At the r²SCAN+rVV10 level, the etch step (*Si)3SiBr + NH3(g) → (*Si)3Si(NH2) + HBr(g) (NH3 replacing Br) on (111) surface of silicon with every outermost atom terminated by a single bromine atom (in-plane cell area of 1.15 nm²) (remark: this method missed its lab check on barriers) shows an activation barrier (from the adsorbed state) of 1.49 eV, a transition-state energy (relative to the separated reactants) of 1.33 eV, a reverse barrier (from the adsorbed products) of 1.26 eV and an overall barrier (largest rise from any state to a later one, desorption included) of 1.49 eV.
At the rev-vdW-DF2//r²SCAN+rVV10 level, the etch step (*N)SiF3 + H2O(g) → *NH + SiF3(OH)(g) (H2O breaking the last Si-N back bond; once the site has reacted with 2 HF; the site also has a dative bond to *NH2) on β-Si3N4(10-10) with 4.5 NH2 and 4.5 NH per nm² (1.32 nm² cell) (remark: r2SCAN+rVV10 missed its lab check on barriers; a higher saddle may lie on the way) shows an activation barrier (from the adsorbed state) of 0.77 eV and a transition-state energy (relative to the separated reactants) of 0.15 eV.
According to ωB97M-V//r²SCAN+rVV10 with a CCSD(T) cluster correction, the reaction O-H* + InMe3 → O-InMe2* + CH4 (first ligand exchange) on α-quartz SiO2(0001) (9.7 geminal silanols nm⁻²) (surface supercell of 1.44 nm²) (remark: r2SCAN+rVV10 missed its lab check on barriers) has an activation barrier (from the adsorbed state) of 0.69 eV, a transition-state energy (relative to the separated reactants) of -0.04 eV, a reverse barrier (from the adsorbed products) of 2.14 eV and an overall barrier (largest rise from any state to a later one, desorption included) of 0.69 eV.
At the r²SCAN+rVV10 level, the etch step (*Ge)GeCl3 + HF(g) → *GeH + GeCl3F(g) (HF breaking the last Ge-Ge back bond) on Ge(111), with one H on each top Ge atom (1.25 nm² cell) (remark: this method missed its lab check on barriers) shows an activation barrier (from the adsorbed state) of 2.23 eV, a transition-state energy (relative to the separated reactants) of 1.94 eV and a reverse barrier (from the adsorbed products) of 1.72 eV.
At the rev-vdW-DF2//r²SCAN+rVV10 level, the reaction AlCl3 → AlCl2* + Cl* (dissociative adsorption) on bare Al(111) (1.10 nm² cell) (remark: r2SCAN+rVV10 missed its lab check on barriers) shows an activation barrier (from the adsorbed state) of 0.38 eV, a transition-state energy (relative to the separated reactants) of -0.87 eV and a reverse barrier of 0.04 eV.
At the rev-vdW-DF2 on r²SCAN+rVV10 geometries level, the reaction S-S + NH3 → S-NH2 + H-S of one molecule with one S-S bond in GeS2 (amorphous) (at one 2.05 Å bond picked for a low transition state and for a low product, with the attacked S bonded to 1 S and 1 Ge, and the leaving S to 1 S and 1 Ge at an angle of 104° to the bond) (remark: barely checked against measurements; a learned potential made the glass; other bonds change too; probably about 0.2 eV too low, to judge by coupled cluster on molecules; includes the molecule's move from another atom, where it may react more easily) shows an activation barrier (from the molecule's lowest state beside the bond) of 1.90 eV.
According to r²SCAN+rVV10, the ligand transfer F* + B(OCH3)3 → OCH3* + BF(OCH3)2, which hands OCH3 to a top Zn atom (originally bonded to 4 F and 1 O) on fluorinated (10-10)-oriented wurtzite ZnO, fluorine areal density 11.9×10¹⁴ cm⁻² (cell area 1.34 nm²) (remark: this method missed its lab check on barriers; a higher saddle may lie on the way; a lower path may exist; the surface is metastable, as it has a lower form) has an activation barrier (from the adsorbed state) of 0.85 eV and an overall barrier (largest rise from any state to a later one, desorption included) of 1.34 eV.
At the rev-vdW-DF2//r²SCAN+rVV10 level, the reaction NMe2* + H* → HNMe2 (ligand's removal by adsorbed hydrogen; following HNMe2 → NMe2* + H*) on bare W(110) (1.13 nm² cell) (remark: not checked against measurements) shows an activation barrier of 1.57 eV and an overall barrier (largest rise from any state to a later one, desorption included) of 2.15 eV.